[DFT (PBEsol)] La2HfRh4Pb3 [P-4m2]: formation energy = -0.46 eV per atom
[DFT (r2SCAN)] Ru4Cu3Ag2 [Imm2], at 8 GPa: volume = 13.2 Å³ per atom
[r2SCAN+rVV10] TiNb3CN3 [P3m1], +1.6% biaxial strain in the (0001) plane, other dimensions held: density of states within about 0.2 eV of the Fermi level = 0.440 states/eV per atom
[PBEsol+DMFT] tetragonal TiPdHg2 [P4/mmm, No. 123] (remark: not the ground state): largest lasting moment of a d shell in the paramagnet = 1.440 μB, largest instantaneous moment of a d shell = 2.112 μB, mass enhancement of the quasiparticles = 2.292
[LAK] monoclinic Ti8C2N3 [C2/m, No. 12], at 12 GPa: density of states within about 0.4 eV of the Fermi level = 0.470 states/eV per atom
[TASK] K2NiF4-type calcium orthogermanate: theoretical band gap = 4.98 eV
[DFT (PBEsol)] Zr2MoSi2 [C2/m]: formation energy = -0.77 eV per atom
[hybrid DFT (HSE06)] monoclinic BaEu2Cu6Al3 [C2/m, No. 12], +1.2% biaxial strain in the (010) plane: theoretical band gap = 0.00 eV
[DFT (PBEsol)] orthorhombic SrAuGa [Pnma, No. 62]: density of states within about 0.4 eV of the Fermi level = 0.533 states/eV per atom
[hybrid DFT (HSE06)] HgGa4As4Se [R3m], +3.6% uniaxial strain along [1-100]: theoretical smallest direct gap = 0.756 eV, energy relative to the unstrained cell = 9.498 meV/atom, uniaxial stress, positive in tension = 3.629 GPa
[DFT (PBEsol)] monoclinic ordered Al2Te0.5Se2.5 [C2, No. 5]: volume = 21.4 Å³ per atom
[PBEsol+D3(BJ)] monoclinic BeCu2PbSe4 [C2, No. 5] (remark: doubtful: it includes the strain energy of another functional's geometry): energy relative to the I-42m order = 4.826 meV/atom